Computed values

At the r2SCAN+rVV10 level, the reaction Ru(PhEt)(Et-chd) → RuC8H12* + C8H10* (and then C8H10 leaves to the gas; Ru(PhEt)(Et-chd) = (1-ethyl-1,4-cyclohexadiene)(ethylbenzene)ruthenium) on amorphous Ta2O5 with 4.7 OH per nm² (1.27 nm² cell) (remark: crowded by its periodic images; one patch of a glass that a learned potential made; the saddle may be that of another motion; the slab has a lower form) shows a Bader charge of the reacting O atom at the transition state of -1.21 e and a Bader charge of the reacting Ru atom at the transition state of 0.46 e.

According to r2SCAN+rVV10, the reaction O-H* + MoCl5 → O-MoCl4* + HCl at a full inhibitor layer of (dimethylamino)dimethyl(octyl)silane (bound by SiMe2(nOct)(NMe2) + H* → SiC10H23* + C2H7N; 2.8 per nm²) on amorphous SiO2 with 4.1 OH per nm² (1.45 nm² cell) (remark: an unconfirmed saddle; one patch of a glass that a learned potential made; the slab has a lower form) has a Bader charge of the reacting O atom at the transition state of -1.42 e, a Bader charge of the reacting H atom at the transition state of 0.53 e, a Bader charge of the reacting Mo atom at the transition state of 2.12 e and a Bader charge of the reacting Cl atom at the transition state of -0.53 e.

At the r2SCAN+rVV10 level, the reaction C4H12NOSi* + H2 → C4H13NOSi + H* at a full inhibitor layer of bis(dimethylamino)dimethylsilane (bound by SiMe2(NMe2)2 + H* → SiC4H12N* + C2H7N; 1.9 per nm²) on model Ru native oxide: disordered RuO2 overlayer on Ru(0001), 3.8 OH per nm² (1.57 nm² surface unit cell) (remark: one patch of a glass that a learned potential made; the reference surface relaxed to a lower form; the surface rearranged as it relaxed) shows a Bader charge of the reacting O atom at the transition state of -1.32 e.

According to r2SCAN+rVV10, the reaction HfCl4 → HfCl3* + Cl* at a full inhibitor layer of 1,2,4-triazole (bound by triazole + OH* → C2H2N3* + H2O; 4.2 per nm²), less one molecule per cell, on amorphous HfO2 with 6.7 OH per nm² (1.19 nm² cell) (remark: an unconfirmed saddle; one patch of a glass that a learned potential made) has a Bader charge of the reacting O atom at the transition state of -1.28 e and a Bader charge of the reacting Cl atom at the transition state of -0.73 e.

At the r2SCAN+rVV10 level, the reaction O-H* + MoCl5 → O-MoCl4* + HCl at a full inhibitor layer of bis(dimethylamino)dimethylsilane (bound by SiMe2(NMe2)2 + H* → SiC4H12N* + C2H7N; 2.0 per nm²) on β-Si3N4(0001) with surface group densities of 6.0 nm⁻² (OH) and 6.0 nm⁻² (NH) (1.50 nm² surface unit cell) (remark: the slab has a lower form) shows a Bader charge of the reacting O atom at the transition state of -1.38 e, a Bader charge of the reacting H atom at the transition state of 0.44 e, a Bader charge of the reacting Mo atom at the transition state of 2.08 e and a Bader charge of the reacting Cl atom at the transition state of -0.40 e.

At the r2SCAN+rVV10 level, the reaction Co(C5H5)* + H2 → CoH(C5H5)* + H* (with that H on an atom that held the fragment) on amorphous Al2O3 with 7.2 OH per nm², carrying the product of O-H* + CoCp2 → O-Co(C5H5)* + CpH (1.11 nm² cell) (remark: one patch of a glass that a learned potential made; the precursor's own reaction is doubtful; the reference surface isn't in its lowest form; the slab has a lower form) shows a Bader charge of the reacting O atom at the transition state of -1.56 e and a Bader charge of the reacting Co atom at the transition state of 0.80 e.

At the r2SCAN+rVV10 level, the reaction O-H* + Ru(C6H6)(chd) → O-Ru(chd)(C6H6·H)* (Ru(C6H6)(chd) = (benzene)(1,3-cyclohexadiene)ruthenium) on monoclinic ZrO2(-111), hydroxylated (4.5 bridging OH per nm²) (1.33 nm² surface unit cell) shows a Bader charge of the reacting O atom at the transition state of -1.26 e, a Bader charge of the reacting H atom at the transition state of 0.35 e, a Bader charge of the reacting Ru atom at the transition state of 0.72 e and a Bader charge of the reacting C atom at the transition state of -0.21 e.

According to r2SCAN+rVV10, the reaction Mo(MeCp)(CO)2(NO) → Mo(MeCp)(CO)(NO)* + CO (Mo(MeCp)(CO)2(NO) = dicarbonyl(methylcyclopentadienyl)(nitrosyl)molybdenum) on model native oxide of W: a-WO3, 4.1 OH nm⁻² (1.46 nm² surface unit cell) (remark: one patch of a glass that a learned potential made) has a Bader charge of the reacting O atom at the transition state of -1.03 e, a Bader charge of the reacting Mo atom at the transition state of 1.69 e and a Bader charge of the reacting C atom at the transition state of 1.07 e.

According to r2SCAN+rVV10, the reaction O-H* + Hf(NEtMe)4 → O-Hf(NEtMe)3* + HNEtMe (Hf(NEtMe)4 = tetrakis(ethylmethylamido)hafnium) on hydroxylated wurtzite ZnO(0001) (5.6 bridging OH/nm²) (1.08 nm² surface unit cell) (remark: crowded by its periodic images; other bonds change too; the polar slab has an unscreened field) has a Bader charge of the reacting O atom at the transition state of -1.31 e, a Bader charge of the reacting H atom at the transition state of 0.57 e, a Bader charge of the reacting Hf atom at the transition state of 2.58 e and a Bader charge of the reacting N atom at the transition state of -1.22 e.

At the r2SCAN+rVV10 level, the reaction O-[C3H9Si]* + Hf(NMe2)4 → O-Hf(NMe2)3* + [C3H9Si]NMe2 (Hf(NMe2)4 = tetrakis(dimethylamido)hafnium) at a full inhibitor layer of (dimethylamino)trimethylsilane (bound by SiMe3(NMe2) + H* → SiC3H9* + C2H7N; 2.3 per nm²) on rutile SnO2(110), hydroxylated (terminal OH: 4.7 nm⁻², bridging OH: 4.7 nm⁻²) (1.29 nm² surface unit cell) (remark: an unconfirmed saddle; may be too low, as electrons probably enter the slab's coarsely sampled conduction band; other bonds change too; sensitive to the slab's thickness) shows a Bader charge of the reacting O atom at the transition state of -1.57 e, a Bader charge of the reacting Si atom at the transition state of 3.08 e, a Bader charge of the reacting Hf atom at the transition state of 2.42 e and a Bader charge of the reacting N atom at the transition state of -1.45 e.

At the r2SCAN+rVV10 level, the reaction RuCpEt(CO)2 → Ru(C5H5)Et(CO)* + CO (RuCpEt(CO)2 = dicarbonyl(cyclopentadienyl)(ethyl)ruthenium) on wurtzite CoO(0001) with 5.7 bridging OH per nm² (a model of cobalt's native oxide) (1.40 nm² cell) shows a Bader charge of the reacting O atom at the transition state of -1.24 e, a Bader charge of the reacting Ru atom at the transition state of 0.89 e and a Bader charge of the reacting C atom at the transition state of 0.84 e.

At the r2SCAN+rVV10 level, the reaction [C4H10O3Si]H* + Hf(NMe2)4 → [C4H10O3Si]Hf(NMe2)3* + HNMe2 (Hf(NMe2)4 = tetrakis(dimethylamido)hafnium) at a full inhibitor layer of butyltrihydroxysilane (bound by Si(nBu)(OH)3 → SiC4H11O3* + ½ H2; 5.4 per nm²), less one molecule per cell, on clean W(110) (1.48 nm² surface unit cell) (remark: the reference layer relaxed to a lower form) shows a Bader charge of the reacting O atom at the transition state of -1.59 e, a Bader charge of the reacting H atom at the transition state of 0.51 e, a Bader charge of the reacting Hf atom at the transition state of 2.40 e and a Bader charge of the reacting N atom at the transition state of -1.23 e.

At the r2SCAN+rVV10 level, the reaction Ru(tmm)(CO)3 → Ru(tmm)(CO)2* + CO (Ru(tmm)(CO)3 = tricarbonyl(trimethylenemethane)ruthenium) at a full inhibitor layer of bis(dimethylamino)dimethylsilane (bound by SiMe2(NMe2)2 + H* → SiC4H12N* + C2H7N; 2.0 per nm²), less one molecule per cell, on amorphous MoO3 with 4.1 OH per nm² (a model of molybdenum's native oxide) (1.46 nm² cell) (remark: an unconfirmed saddle; one patch of a glass that a learned potential made) shows a Bader charge of the reacting O atom at the transition state of -0.84 e, a Bader charge of the reacting Ru atom at the transition state of 0.91 e and a Bader charge of the reacting C atom at the transition state of 1.12 e.

At the r2SCAN+rVV10 level, the reaction [C4H7O]* + Mo(CO)6 → [C4H7O]Mo(CO)5* + CO at a full inhibitor layer of butanal (bound by butanal → C4H7O* + ½ H2; 5.6 per nm²), less one molecule per cell, on bare TiN(100) (1.78 nm² cell) (remark: an unconfirmed saddle) shows a Bader charge of the reacting O atom at the transition state of -1.24 e, a Bader charge of the reacting Mo atom at the transition state of 1.43 e and a Bader charge of the reacting C atom at the transition state of 1.19 e.